Calculated properties

HSE06 gives P_In point defect close to the Al$_{2}$O$_{3}$/InP(001) interface, In-terminated on the InP side (InP side of interface 1 (upper cation-terminated (001) face, against Al$_{2}$O$_{3}$), 3.0 Å deep, coordinated by 4 P) (remark: one site in one model; a metastable level; includes a wider rearrangement of the stack; not converged with the cell's size; this method missed its lab check; includes rebonding) a vertical transition level relative to the valence band maximum of InP, q = +1 → 0 of 1.24 eV, a reorganisation energy released in charge state 0 after vertical charge transition from +1 of 1.07 eV and an offset ΔQ of the potential energy minima in the configuration coordinate diagram, +1/0 of 27.0 amu^½ Å.